Simulation summary

We ran GLLB-SC on trigonal Cd3MgSe3Te (P3m1) (uniaxial strain ε = +0.5% along [11-20]) and found that its electron band mass is 0.13 m₀.
When monoclinic Mg2ScGa3O8 (magnesium scandium gallium oxide) (Cm) (-1.5% equibiaxial strain in (001)) is calculated with PBE, the electron band mass is 0.30 m₀.